Within LAK on r2SCAN geometries, an O atom (bonded to 1 Ga and 2 Zn; 3.32 Å from the defect) at an O vacancy (charge 0; the missing O was bonded to 2 In and 1 Ga; nearest metals Ga at 1.5 Å, In at 1.8 Å, In at 2.4 Å, Zn at 3.2 Å and Zn at 3.2 Å) in a-InGaZnO4 (cooling rate 3 K/ps) (remark: such values missed their lab check; a learned potential made the glass) is found to have a quadrupole coupling C_Q of ¹⁷O of 3.41 MHz.